Calculated properties

r²SCAN+rVV10 predicts that hexagonal platinum selenide (Pt<sub>3</sub>Se<sub>2</sub>) [P-62m] has a magnetic moment per atom of 0.00 μB/atom.
r²SCAN+rVV10 predicts that the (001) surface of Cu2FeAlTe4 [P-4m2] (remark: may be polar) has a surface energy σ of 0.91 J/m^2.
DFT-r2SCAN predicts that hexagonal barium manganese ruthenium hydride (BaMnRuH<sub>6</sub>) [P6<sub>3</sub>mc] has a bulk elastic modulus of 49 GPa.
DFT-r2SCAN gives orthorhombic barium bismuth copper fluoride (BaBiCuF<sub>7</sub>) [Pna2<sub>1</sub>] a magnetic moment per atom of 0.00 μB/atom.
DFT-r2SCAN predicts that Na2TcPb [R3m] has an average volume per atom of 25.8 Å³ per atom.
PBEsol+DMFT at 600 K with a fixed double counting, paramagnetic gives monoclinic Ca<sub>4</sub>Y<sub>2</sub>Mn<sub>3</sub>Al<sub>9</sub> intermetallic [C2/m] an E<sub>g</sub> (DMFT, paramagnetic) of 0.0 eV, a largest unscreened (instantaneous) local moment along one axis within DMFT of 3.55 μ_B and a largest PM-state long-lived site magnetic moment along one axis calculated with DMFT of 3.39 μ_B.
DFT-r2SCAN predicts that triclinic copper ruthenium tungsten oxide (Cu<sub>2</sub>RuWO<sub>6</sub>) [P1] has an average volume per atom of 10.9 Å³ per atom.
r²SCAN+DMFT at 600 K predicts that cubic magnesium titanium oxide (MgTi<sub>3</sub>O<sub>6</sub>) [Ia-3] (double counting: following, bands: r2scan, kelvin: 600) has a percentage of magnetic-ion-derived states at the poorer edge of the DMFT gap E<sub>g</sub>, reported as 0 if E<sub>g</sub> is zero or set by a wide band of 0.00 %.
r²SCAN+rVV10 gives triclinic AgCuSF<sub>6</sub> [P1] an average volume per atom of 13.3 Å³ per atom.
DFT-r2SCAN gives cubic tin silicide (Sn<sub>3</sub>Si) [Im-3m] an E<sub>form</sub> of 0.35 eV/atom.
r²SCAN+rVV10 gives the (110) facet of monoclinic cesium strontium cadmium iodide (Cs<sub>2</sub>SrCdI<sub>6</sub>) [P2<sub>1</sub>/c] a surface energy σ of 0.25 J/m^2.
DFT-r2SCAN predicts that hexagonal Sc<sub>2</sub>Sn intermetallic [P-62m] has a theoretical energy band gap of 0.00 eV.
DFT-r2SCAN gives tetragonal lanthanum nickel titanium nitride (La<sub>4</sub>NiTi<sub>2</sub>N<sub>7</sub>) [I4mm] a theoretical energy band gap of 0.05 eV.
optB86b-vdW predicts that monoclinic hafnium tritelluride [P2<sub>1</sub>/m] has a crystallographic density D<sub>x</sub> of 8.11 g/cm³, an energy relative to the most stable decomposition products of -7 meV per atom and a density of states at the Fermi level of 0.33 per eV per atom.
r²SCAN+rVV10 predicts that orthorhombic bismuth gallium oxide (BiGa<sub>3</sub>O<sub>6</sub>) [Cmc2<sub>1</sub>] has an E<sub>form</sub> of -1.94 eV/atom.
r²SCAN+U predicts that KTiF4 [Pnma] has a highest magnetic moment on any atom of 0.70 μ_B, a saturation magnetic polarisation J<sub>s</sub> of 0.00 T and an energetic preference for ferromagnetism over the lowest-lying alternative ordering of -8 meV per magnetic atom.
r²SCAN+U predicts that trigonal lanthanum manganese aluminum oxide (LaMnAlO<sub>4</sub>) [P3] has a crystallographic density D<sub>x</sub> of 5.73 g/cm³.
DFT-r2SCAN predicts that the (13-1) facet of monoclinic magnesium gallium nitride (Mg<sub>3</sub>GaN<sub>3</sub>) [Cc] has a surface energy σ of 1.07 J/m^2.
DFT-r2SCAN gives tetragonal samarium technetium silicide (SmTc<sub>2</sub>Si<sub>2</sub>) [I4/mmm] (remark: 4f moments left out; the magnetic order is undecided) a magnetic moment per atom of 0.16 μB/atom.
r²SCAN+rVV10 predicts that MoF6·H2O [Cm] has a magnetic moment per atom of 0.00 μB/atom.
DD-r²SCANH predicts that cubic aluminium nitride [Pm-3n] has an offset of the lowest direct gap above the band gap computed with DD-r²SCANH of 0.00 eV.
r²SCAN+rVV10 gives tetragonal calcium tin sulfide (Ca<sub>2</sub>SnS<sub>4</sub>) [I-42m] an E<sub>form</sub> of -1.48 eV/atom.
DFT-r2SCAN predicts that La3O4 [P-3m1] has an E<sub>form</sub> of -3.50 eV/atom.
DFT-HSE06 gives monoclinic lanthanum copper titanium oxide (La<sub>2</sub>CuTiO<sub>6</sub>) [P2<sub>1</sub>/c] an average volume per atom of 12.3 Å³ per atom.
r²SCAN+rVV10 gives orthorhombic ruthenium vanadium oxide (RuVO<sub>5</sub>) [Pnma] a magnetic moment per atom of 0.00 μB/atom.
r²SCAN+U predicts that ZnNiRuO4 [Imm2] has a highest magnetic moment on any atom of 1.63 μ_B, a saturation magnetic polarisation J<sub>s</sub> of 0.00 T, a magnitude of the spin polarization at the Fermi level of 100 % and an energetic preference for ferromagnetism over the lowest-lying alternative ordering of -76 meV per magnetic atom.
DFT-r2SCAN predicts that hexagonal yttrium tungsten boride (YW<sub>4</sub>B) [P6/mmm] has an average volume per atom of 17.0 Å³ per atom.
DFT-r2SCAN predicts that β-diboron trioxide [Cmc2<sub>1</sub>] has an electronic contribution to the dielectric constant from r2SCAN of 2.89.
DFT-r2SCAN gives monoclinic lithium samarium yttrium telluride (LiSm<sub>2</sub>YTe<sub>5</sub>) [C2/m] (remark: 4f levels left out) a theoretical energy band gap of 1.02 eV.
r²SCAN+rVV10 gives hexagonal titanium tantalum niobium telluride (Ti<sub>2</sub>TaNb<sub>7</sub>Te<sub>16</sub>) [P-6m2] an E<sub>form</sub> of -0.61 eV/atom.
DFT-HSE06 predicts that Mn2VO5 [C2/c] has an average altermagnetic splitting ⟨ΔE⟩ from HSE06 of 0.084 eV.
DFT-r2SCAN predicts that monoclinic Li<sub>2</sub>CoSn<sub>5</sub> intermetallic [C2] has an average volume per atom of 23.6 Å³ per atom.